Task: estimate the DFT-r2SCAN result for Ti4N5 (space group I4/m).
Answer: plasma frequency 3.53 eV, rms Fermi velocity 4.68 ×10⁵ m/s, resistivity times mean free path 18.9 ×10⁻¹⁶ Ω m², lowest plasma frequency 3.40 eV, highest plasma frequency 3.77 eV and resistivity times mean free path along best axis 17.6 ×10⁻¹⁶ Ω m²